First-principles data

compound & space group & system & theory & remark & result \\
\hline
anticotunnite Li2O & - & Pd(Li) center (3-fold site), 6.25% Pd & PBEsol & - & net magnetic moment of the simulation cell (spin only) 1 μB; highest spin magnetic moment among all atomic sites 0.631 μB \\
InNi2CoSb & P-6m2, #187 & Sn(In) center, 1 in 6 & PBEsol & doubtful & net magnetic moment of the simulation cell (spin only) 2.19 μB \\
chalcopyrite AlAgTe2 & - & Lu(Ag) center, 1 in 10 & r2SCAN & doubtful & net magnetic moment of the simulation cell (spin only) 1.749 μB; highest spin magnetic moment among all atomic sites 0.401 μB \\
CrI3 & P-31m & neutral I vacancy, 24-atom cell & r2SCAN+rVV10 & - & net magnetic moment of the simulation cell (spin only) 19 μB; highest spin magnetic moment among all atomic sites 3.493 μB \\
SrNi2V2O8 & R-3 & F substituting for O (4-fold site), 1 in 32 & PBEsol & doubtful & net magnetic moment of the simulation cell (spin only) 0.138 μB; highest spin magnetic moment among all atomic sites 1.329 μB \\
CrNa2O4 & I-42m, #121 & neutral Cr(Na) center, 28-atom cell & PBEsol+SOC & - & net magnetic moment of the simulation cell (spin only) 4.998 μB; highest spin magnetic moment among all atomic sites 2.965 μB; maximum on-site orbital magnetic moment (absolute value) 0.026 μB \\
AgFeZr2F11 & C2/m & Sc substituting for Zr, 1 in 4 & r2SCAN & - & net magnetic moment of the simulation cell (spin only) 9 μB; highest spin magnetic moment among all atomic sites 3.957 μB \\
SnHfSe2Te2 & P-3m1, #164 & vanadium incorporated on the hafnium sublattice, 1 in 4 & r2SCAN+rVV10 & doubtful & net magnetic moment of the simulation cell (spin only) 1.884 μB \\